{"formula": "boundary diffusion of C in fcc Cu along the Σ11 (113)[1-10] symmetric tilt boundary", "xc": "r²SCAN", "remark": "this method missed its lab check", "Ea along [1-10], with any defect formation energy included [eV]": 1.34, "Ea along [33-2], with any defect formation energy included [eV]": 1.42, "activation energy in the easiest direction minus the bulk value [eV]": 0.18, "minimum Qgb plus segregation energy, relative to lattice diffusion [eV]": -0.58}